Computed values

- Zn impurity at the Σ9 (114)[1-10] symmetric tilt grain boundary in body-centered cubic Mo, on a Mo site at a distance of 1.9 Å from the grain boundary plane, 1 solute atom per 0.84 nm² of boundary: DFT-r2SCAN (remark: this method missed its lab check) ΔE_seg (bulk Mo substitutional reference, negative = exothermic segregation) -0.18 eV
- an O vacancy near the interface of Al2O3 on GaN(0001), 3.2 Å into the amorphous Al2O3 from interface 2, the N face, (000-1), of GaN against Al2O3, at a site bonded to 3 Al: DFT-HSE06 (remark: one site in one model; the glass itself may hold the carrier; this method missed its lab check) trap energy E_T − E_v in GaN band-edge reference, vertical transition +1 → 0 3.95 eV, E(q = 0, geometry of q = +1) − E(q = 0, relaxed geometry) 0.82 eV, trap energy E_T − E_v in GaN band-edge reference, vertical transition 0 → +1 1.80 eV, E(q = +1, geometry of q = 0) − E(q = +1, relaxed geometry) 1.33 eV, mass-weighted structural difference between the equilibrium geometries in charge states +1 and 0 2.4 amu^½ Å
- an isolated pair of neutral Ni and W atoms, lowest electronic state found, head-on collision, by centre-of-mass energy: scalar-relativistic LDA (remark: not checked against measurements; lacks spin-orbit coupling, which matters here) minimum approach distance at an energy of 1 eV 1.611 Å, minimum approach distance at an energy of 3 eV 1.555 Å, minimum approach distance at an energy of 10 eV 1.433 Å, minimum approach distance at an energy of 30 eV 1.267 Å, minimum approach distance at an energy of 100 eV 1.052 Å
- the gas-phase dissociation Si(allyl)Cl3 → Si(allyl)Cl2 + Cl: r2SCAN-D4//ωB97X-D3(BJ) (remark: not checked against measurements) 0 K bond dissociation energy 4.65 eV
- RhClBr⁻ formation by electron attachment to gas-phase RhClBr2 with loss of a neutral bromine atom: PBE0-D3(BJ)//ωB97X-D3(BJ) (remark: not checked against measurements; a ground state's spin is unsure) reaction threshold energy from thermochemistry at 0 K -1.58 eV
- (-102) twin boundary of monoclinic ZrO2: DFT-r2SCAN (remark: not checked against measurements) σ_GB (grain boundary energy) 0.915 J/m², ΔV/A 0.08 Å
- amorphous mixed oxide of indium, gallium and zinc in the atomic proportions 3:2:1, In atom (with a share of the trapped electrons; neighbours O at 2.11, 2.15 and 2.20 Å; nearest metal In at 2.80 Å; 2.22 Å from the defect) at an O vacancy holding one H (charge -1; as H on metal; the missing O was bonded to 2 In and 2 Ga; nearest metals Ga at 2.0 Å, In at 2.1 Å, In at 2.2 Å, Ga at 2.2 Å and In at 3.5 Å): DFT-r2SCAN (remark: not checked against measurements; a learned potential made the glass; metals trap two of the electrons, and in HSE06 such forms are almost never as stable as charge +1; without the cell's charged background, about 0.2 eV higher per unit of positive charge; with the core hole its sign may differ) initial-state contribution to the In 1s binding energy shift from the average over In atoms in the defect-free film 0.18 eV, defect-induced initial-state shift in the In 1s binding energy of the same atom 0.21 eV
- manganese atom replacing tungsten next to a missing selenium atom in a free-standing 2H-WSe2 monolayer: DFT-HSE06 (remark: such sites, shapes and spins missed their lab check) μ_spin, net, at charge -2 3 μ_B, nearest-neighbour Mn–Se distance in charge state -2 2.44 Å, net atomic charge of Mn from Bader analysis, charge state -2 1.02 e
- gaseous MoOF4, name: tetrafluorooxomolybdenum: binary-encounter-Bethe (BEB) theory on Hartree-Fock orbitals with an ωB97M-V threshold (remark: not checked against measurements; Hartree-Fock's electronic state may differ from DFT's) electron-impact total ionization cross section (TICS) at 200 eV 7.55 Å², electron-impact total ionization cross section (TICS) at 500 eV 5.11 Å², electron-impact total ionization cross section (TICS) at 1000 eV 3.28 Å²
- Si4O5N2 on Si(001), Si dangling bond (backed by three Si, a centre of the Pb family) with added S near the interface, 0.9 Å into the Si from interface 1: HISS (remark: one site in one model; a lower structure may be missing; the passivant also bonds to other atoms; a nearby site is lower; a lower state of another sort isn't counted; includes a wider rearrangement of the stack; the same calculation in HSE06 missed its lab check) +1/-1 trap level above the silicon valence band edge 1.26 eV
- the aqueous cleavage of the Si-O bond of Si(OH)2F-OSi(OH)3 (a cluster model of SiO2) by water (helped by H3PO4), 3 further explicit waters, etchant at 1 mol/L, an alternative to the lowest path found, associative path: ωB97M-V/SMD//B3LYP-D4 (remark: this method missed its lab check) ΔG‡(25 °C, largest rise from reactants or any earlier minimum) 62.7 kJ/mol
- gaseous LaH(NHMe)2, name: hydridobis(methylamido)lanthanum: binary-encounter-Bethe (BEB) theory on Hartree-Fock orbitals with an ωB97M-V threshold (remark: not checked against measurements; Hartree-Fock's electronic state may differ from DFT's) maximum total electron-impact ionization cross section 17.0 Å², position of the maximum in the electron ionisation cross-section 70 eV
- sixfold-coordinated site on ScF3(100), reaction Sc(acac)* + F* + Sn(acac)2(g) → Sc(acac)2* + SnF(acac)(g) at a top Sc atom (originally bonded to 6 F), 1.62 nm² surface cell: r2SCAN+rVV10 (remark: not checked against measurements; a state may be metastable; crowded by its periodic images) ΔE_rxn for the ligand-uptake step -0.13 eV
- N on O's site in amorphous In-Zn oxide (In:Zn = 1:5), Fermi level at the conduction band minimum, against ½N2 and ½O2: DFT-HSE06 (remark: a learned potential made the glass; not checked against measurements, and a related check on crystals missed; a single hole may be bound too weakly) formation energy standard deviation among defect sites, charge 0 0.13 eV
- one Ir atom on defect-free freestanding single-layer 1H-MoTe2, at the transition state for crossing the sheet: r2SCAN+rVV10 energy penalty for distorting the sheet 2.37 eV
- amorphous InGaZnO4 of low density (4.75 g/cm³), O atom (bonded to 1 In and 2 Ga; 2.98 Å from the defect) at an O vacancy holding one H (charge +1; as H on metal; the missing O was bonded to 1 Ga and 2 Zn; nearest metals Ga at 1.8 Å, Zn at 2.1 Å, Zn at 2.8 Å, In at 3.1 Å and Ga at 3.7 Å): HSE06 on r2SCAN geometries (remark: such values missed their lab check; a learned potential made the glass) NQCC C_Q for ¹⁷O 4.25 MHz
- atomic P adsorbed on Ni/Si-terminated NiSi(010) (axes b < a < c): rev-vdW-DF2 net QTAIM charge on the adsorbate -0.88 e, adsorption-induced work function change at a coverage of one adsorbate per 1.16 nm² 0.04 eV, highest-frequency harmonic mode of the adsorbate 321 cm-1
- amorphous Al2O3 with 7.2 OH per 100 Å² of surface, reaction O-H* + MoO2Cl2 → O-MoO2Cl* + HCl at a full inhibitor layer of 1,2-ethanedithiol (bound by ethanedithiol + OH* → C2H5S2* + H2O; 2.7 per nm²), 1.11 nm² supercell: r2SCAN+rVV10 (remark: not checked against measurements; one patch of a glass that a learned potential made; the slab has a lower form) TS energy relative to separated reactants 0.55 eV, activation barrier from the adsorbed state 1.65 eV, ΔE_r for forming the adsorbed products from the non-interacting reactants 0.27 eV, overall reaction energy, separated reactants to separated products 0.29 eV
- the transition state for diffusion of H into the Si-terminated CoSi2(111) surface, 2.0 H atoms/nm², between its most stable site up to 2.58 Å deep and that 2.58 to 5.16 Å deep: rev-vdW-DF2 largest host-lattice atomic displacement u_max 0.41 Å, host strain energy E_strain 0.59 eV
- amorphous mixed oxide of indium, gallium and zinc in the atomic proportions 1:1:4, Zn atom (bonded to 4 O; 2.47 Å from the defect) at an O vacancy (charge +2; the missing O was bonded to 1 In, 1 Ga and 1 Zn; nearest metals In at 2.3 Å, Zn at 2.5 Å, Ga at 2.7 Å, In at 3.4 Å and In at 3.5 Å): HSE06 on r2SCAN geometries (remark: such values missed their lab check; a learned potential made the glass) QCC C_Q for Zn-67 18.0 MHz
- gaseous ZnEtI, name: ethyliodozinc: r2SCAN-D4//ωB97X-D3(BJ) (remark: not checked against measurements; probably a little low, as the bonds to iodine come out too short) vertical detachment energy (VDE) of the anion 1.48 eV
- gas-phase reaction Ni(dmamp)2 + H2O → Ni(OH)(dmamp) + Hdmamp, dmamp: 1-dimethylamino-2-methyl-2-propoxo: transition-state theory on PBE0-D3(BJ) (remark: not checked against measurements; the saddle lies below the separated products; a ground state's spin is unsure; the products need a change of spin; the barrier from the reactants' complex may be much higher) log10 of the rate per molecule in s⁻¹ at a co-reactant partial pressure of 100 Pa and 200 °C -0.4, log10 of the rate per molecule in s⁻¹ at a co-reactant partial pressure of 100 Pa and 300 °C 0.1, log10 of the rate per molecule in s⁻¹ at a co-reactant partial pressure of 100 Pa and 400 °C 0.5
- gas-phase negative ion formation via e⁻ + HfOF2 → HfF2 + O⁻: B2GP-PLYP-D3(BJ)//ωB97X-D3(BJ) (remark: not checked against measurements; the spin-orbit correction may lower a closed shell slightly too much) reaction threshold energy from thermochemistry at 0 K 5.54 eV
- LiRhAl2 (No. 225), DFT-r2SCAN optimised crystal structure: r2SCAN + Boltzmann transport with a constant relaxation time (remark: this method missed its lab check on Hall coefficients for a constant mean free path) low-field ordinary Hall constant at 295 K (positive if hole-like) 0.715 ×10⁻¹⁰ m³/C
- zirconium (No. 194), W dissolved: optB86b-vdW on r2SCAN geometries (remark: the same calculation in r2SCAN missed its lab check on differences between solutes) equilibrium activation energy for diffusion by the vacancy mechanism, relative to its most stable site 2.76 eV
- chlorinated monoclinic HfO2(-111), with 9.2 Cl per nm², reaction HfH3* + Cl* → Hf vacancy + HfH3Cl(g) at a top Hf atom (originally bonded to 4 O and 3 Cl), 1.31 nm² cell: ωB97M-V//r2SCAN+rVV10 (remark: not checked against measurements; includes the strain of a crowded layer; may include a rearrangement of the surface) E_des of the etch product 5.66 eV
- 2H-MoS2 (P63/mmc) with Ta on 4.17% of the Mo sites (7.7×10²⁰ cm⁻³), bulk layered crystal, periodic array of neutral dopants, at the undoped r2SCAN+rVV10 lattice, no spin-orbit coupling: TASK on r2SCAN+rVV10 geometries (remark: the same calculation in HSE06 missed its lab check) optical effective mass along c of the undoped host in the rigid-band approximation at the same hole concentration 1.02 m_0, Drude optical mass transverse to c for the rigid valence bands of the undoped host with the same number of holes 0.748 m_0
- otherwise H-covered Si(110), band of the Ge-Si stretch of SiH2 bonded to Cl and Ge (mixed with the motion of the slab's own bonds; one mode per cell) at the reacting site after the step SiH2Cl2(g) → SiH2Cl* + Cl* (at two bonded surface atoms (bare Ge and bare Ge)), 1.3 nm² cell: DFT-PBEsol (remark: the product may have lower forms; less sure, as it couples to atoms that were held) harmonic vibrational frequency 330 cm-1
- isolated neutral K–Y atom pair, lowest-energy electronic solution found, head-on encounter, energy as E_CM: scalar-relativistic CCSD(T) (remark: not checked against measurements) minimum approach distance at an energy of 1 eV 2.561 Å, minimum approach distance at an energy of 3 eV 2.169 Å, minimum approach distance at an energy of 10 eV 1.779 Å, minimum approach distance at an energy of 30 eV 1.438 Å, minimum approach distance at an energy of 100 eV 1.091 Å, minimum approach distance at an energy of 300 eV 0.817 Å
- clean MgO(100), Cl atom (bonded to B, and to Mg of the surface; one of 3 alike) of intact adsorbed BCl3, θ = 0.71 nm⁻²: PBEsol ΔSCF on r2SCAN+rVV10 geometries (remark: its lab check passed, but had no case like this; a bond of the surface opens) Cl 2p3/2 core-level binding energy (CLBE, from the surface's pre-adsorption vacuum level, aligned to one measured peak) 203.81 eV
- boron- and gadolinium-codoped wurtzite AlN, with 8.33% and 8.33% of cation sites occupied, respectively, fully relaxed, single Al40B4Gd4N48 SQS, single domain: DFT-r2SCAN (remark: the same calculation in r2SCAN+rVV10 missed its lab check) piezoelectric charge coefficient (d33) 7.0 pm/V, piezoelectric charge coefficient (d31) -2.8 pm/V, piezoelectric charge coefficient (d15) -3.0 pm/V, d33,f (clamped film, along c) 5.04 pm/V
- gaseous ZrF2(OH)2⁺, doublet, cation of: difluorodihydroxozirconium: ωB97X-D3(BJ) zero-point energy 0.764 eV, minimum harmonic frequency ω_min 76 cm-1, largest harmonic wavenumber 3891 cm-1